formula & symmetry & case & functional & remark & result \\
\hline
cubic InPtLi2 & F-43m, no. 216 & r2SCAN-optimized geometry & r2SCAN meta-GGA & - & ρλ at constant λ 9.46 ×10⁻¹⁶ Ω m² \\
clean Ru(0001) & - & reaction [C2F3O2]* + Hf(NMe2)4 → NMe2* + [C2F3O2]Hf(NMe2)3* (Hf(NMe2)4 = tetrakis(dimethylamido)hafnium) at a full inhibitor layer of CF3COOH (bound by CF3COOH → C2O2F3* + ½ H2; 6.3 per nm²), 1.57 nm² supercell, gas pressure 10 Pa & transition-state theory on rev-vdW-DF2//r²SCAN+rVV10 & not checked against measurements; from a constrained structure, not a true saddle; its electronic state is in doubt; the adsorbed precursor is ionized, so this holds only at about one per cell; with estimated vibrations & base-10 logarithm of the unimolecular rate constant from the adsorbed state in s⁻¹ at 250 °C -53.1 \\
Ga2O3 in the amorphous phase & - & Ga atom (bonded to 4 O at 1.82 to 1.88 Å), melt-quench model no. 3, without defects & LAK on r²SCAN geometries & such values missed their lab check; a learned potential made the glass & ⁷¹Ga quadrupole coupling constant (C_Q) 23.4 MHz \\
the aqueous cleavage of the Si-Ge bond of SiH2(OH)-Ge(GeH3)3 (a cluster model of SiGe) by water & - & 3 further explicit waters, in pure water, direct path with no adduct & ωB97M-V/SMD//B3LYP-D4 & this method missed its lab check; ωB97M-V's barriers for Ge and SiGe are far above those from measured etch rates & Gibbs free energy barrier at 25 °C (largest rise from the reactants or any preceding minimum) 66.0 kJ mol⁻¹; log10 of the Eyring rate constant per bond (s⁻¹) in pure water at 25 °C 1.2 \\
reaction of H2SO4 with Si(OH)3–OSi(OH)3 (model compound for SiO2) that cleaves the Si–O linkage in aqueous solution & - & 3 additional explicit water molecules, 1 M preassociated etchant, associative pathway & ωB97M-V/C-PCM//B3LYP-D4 & this method missed its lab check; in ωB97M-V/SMD it lies below a neighboring minimum, so is no barrier from that side & Gibbs free energy of TS3 (Si-O bond cleavage) relative to the separated reactants at 25 °C 49.0 kJ mol⁻¹ \\
bare monoclinic HfO2(001) & - & etch step (*Cl)3(*O)(*OH)HfCl → the surface without it + HfCl4(g) (HfCl4 leaving; once the site has reacted with 4 HCl), 1.06 nm² cell & ωB97M-V//r²SCAN+rVV10 & not checked against measurements; the surface is metastable, as it has a lower form & energy of reaction with the products at infinite separation 1.90 eV; desorption energy (E_des) of the gas-phase product 2.91 eV \\
a 5-layer stack of WSe2 in AbA CaC AbA BaB AcA stacking & - & sites lettered from the bottom, anions in capitals & HSE06 on r²SCAN+rVV10 geometries & not checked against measurements & valence band edge Ev at the zone centre relative to the vacuum above the top surface -5.293 eV; layer 1 contribution to the VBM (layers counted from the bottom) 3 %; layer 2 contribution to the VBM (layers counted from the bottom) 18 %; layer 3 contribution to the VBM (layers counted from the bottom) 37 %; layer 4 contribution to the VBM (layers counted from the bottom) 33 %; layer 5 contribution to the VBM (layers counted from the bottom) 9 % \\
decomposition step of surface-bound cyclic C(CCH2)CCHCHCH to cyclic C(CCH)CCHCHCH plus adsorbed H on Al/Ni-terminated NiAl(110) & - & - & optB88-vdW//rev-vdW-DF2 & not checked against measurements & ΔE of reaction with adsorbates at infinite separation 0.37 eV \\